| crystal | symmetry | system | theory | remark | result |
|---|---|---|---|---|---|
| α-Al2O3 | - | Hf_Al-F_O, charge state -2 | r²SCAN | - | ⟨q_Bader⟩ over 2 O atoms at 2.7 Å from the defect centre -1.67 e; net atomic charge from Bader analysis for one Al atom 2.7 Å from the center of the defect 2.52 e; Bader charge on a single O atom at 3.0 Å from the defect centre, the lower of 2 distinct values there -1.67 e; net Bader charge of one oxygen atom located 3.0 Å from the center of the defect, for the higher-valued of 2 kinds of site there -1.59 e; net atomic charge from Bader analysis for one O atom 3.1 Å from the center of the defect -1.70 e; ⟨q_Bader⟩ over 2 O atoms at 3.2 Å from the defect centre -1.70 e |
| beta-Ga2O3 | - | S_O-S_O, charge +2, on the O site with 3 Ga at 1.84 to 1.94 Å, atom: O with 4 Ga at 1.90 to 2.09 Å, 3.0 Å from the defect | r²SCAN | - | O Bader charge q (ground state) -1.29 e; change in O Bader charge relative to the perfect crystal 0.02 e |
| GaN(0001) with three OH and one H2O per four outermost Ga atoms, one on each | - | surface O atom (bonded to H, and to Si of the adsorbate; accepting 2 H bonds from O, donating an H bond to O; 1.4 Å above the adsorbate-free surface's top heavy atom) beside reacted SiMe3Cl (split into C3H10OSi (with OH from the slab, with no bond to the surface) and Cl (on Ga)), surface coverage 0.95 nm⁻² | r2SCAN on r2SCAN+rVV10 geometries | the slab has an unscreened polarization field; the surface is metastable, as it has a lower form; other products may be lower | ground-state QTAIM charge of O -1.50 e; Bader charge of O with the core hole (hole charge included) -0.88 e |
| monoclinic HfO2 | P21/c | Cu_i-Al_Hf, charge state 0 | r²SCAN | - | ⟨q_Bader⟩ over 2 O atoms at 1.7 Å from the defect centre -1.40 e; net atomic charge from Bader analysis for one O atom 2.0 Å from the center of the defect -1.33 e; Bader charge on a single O atom at 2.6 Å from the defect centre, the lower of 2 distinct values there -1.44 e; net Bader charge of one oxygen atom located 2.6 Å from the center of the defect, for the higher-valued of 2 kinds of site there -1.31 e; ⟨q_Bader⟩ over 2 O atoms at 2.8 Å from the defect centre -1.44 e; net atomic charge from Bader analysis for one O atom 3.0 Å from the center of the defect -1.31 e |
| wurtzite ZnO(10-10) hydroxylated to 3.0 terminal and 3.0 bridging OH plus 3.0 adsorbed H2O per nm² | - | O atom (in CHO2; bonded to C, and to Zn of the surface) of reacted HCOOH (split into CHO2 (on Zn) and H (on O)), surface coverage 0.75 nm⁻² | r2SCAN on r2SCAN+rVV10 geometries | other products may be lower | ground-state QTAIM charge of O -1.25 e; Bader charge of O with the core hole (hole charge included) -0.73 e; gain in QTAIM electron population of the adsorbate due to the core hole (exaggerates the charge transfer) 0.20 |
| bare monoclinic ZrO2(-111) | - | surface O atom (bonded to 2 Zr, and to O of the adsorbate; 0.1 Å above the adsorbate-free surface's top heavy atom) beside intact adsorbed O3, coverage 0.75 per nm² | r2SCAN on r2SCAN+rVV10 geometries | less sure, as electrons probably drifted into a level that the hole pulls down | Bader charge of O with the core hole (hole charge included) -0.43 e |
| non-crystalline Al2O3 confined between the (001) faces of two TaN electrodes | - | O atom (bonded to 3 Al at 1.81 to 1.99 Å and 1 Ta at 2.19 Å; 2.0 Å into the amorphous Al2O3 from the electrode's outer plane) in a stack | r²SCAN | one small model of the interface; the stack has a lower, rebuilt form | ground-state QTAIM charge of O -1.66 e; core-hole-induced increase in on-site electron occupation for bands within about 1 eV of EF -0.01 |
| HfZrO4 | Pc | Al on Hf's site next to Ta on Hf's site, polar orthorhombic phase, Hf and Zr in alternate (001) planes, charge 0 | r²SCAN | - | net Bader charge of one oxygen atom located 3.7 Å from the center of the defect, for the higher-valued of 2 kinds of site there -1.27 e; net atomic charge from Bader analysis for one Zr atom 4.5 Å from the center of the defect 2.67 e; net atomic charge from Bader analysis for one Zr atom 5.0 Å from the center of the defect 2.68 e |
| α-cristobalite SiO2(101) with 4.9 single silanols per nm² | - | O atom (in C4H12NO3Si; bonded to O and Si; accepting an H bond from O) of the adsorbed product of the step O-SiH2(NEt2)* + O3 → O-SiH(NEt2)(OOOH)* (earlier: SiH2(NEt2)2 binds at O-H and loses NEt2 as HNEt2), coverage 0.61 per nm² | r2SCAN on r2SCAN+rVV10 geometries | the product may have lower forms | ground-state QTAIM charge of O -0.86 e |
| cubic Y2O3 | Ia-3 | Si on Y's site next to a vacancy of O, charge +1, on the Y site with 6 O at 2.25 to 2.33 Å, atom: O with 1 Si at 1.73 Å and 3 Y at 2.37 to 2.51 Å, 1.7 Å from the defect | r²SCAN | - | O Bader charge q (ground state) -1.59 e; change in O Bader charge relative to the perfect crystal -0.12 e |
| Si(100)-(2×1), with one OH and one H on each dimer, and every OH on the same side of the row | - | surface O atom (bonded to H and Si, and to Ga of the adsorbate; donating an H bond to O; 0.1 Å below the adsorbate-free surface's top heavy atom) beside intact adsorbed GaCl3, coverage 0.85 per nm² | r2SCAN on r2SCAN+rVV10 geometries | the surface is metastable, as it has a lower form | ground-state QTAIM charge of O -1.47 e; Bader charge of O with the core hole (hole charge included) -1.10 e |
| anatase TiO2 | I41/amd | Y_Ti-Al_Ti, charge state 0 | r²SCAN | - | net atomic charge from Bader analysis for one O atom 0.8 Å from the center of the defect -0.81 e; net atomic charge from Bader analysis for one O atom 2.2 Å from the center of the defect -0.71 e; ⟨q_Bader⟩ over 3 O atoms at 2.6 Å from the defect centre -1.28 e; net atomic charge from Bader analysis for one Ti atom 2.8 Å from the center of the defect 2.25 e; ⟨q_Bader⟩ over 2 O atoms at 2.9 Å from the defect centre -1.20 e; net atomic charge from Bader analysis for one O atom 3.0 Å from the center of the defect -1.19 e |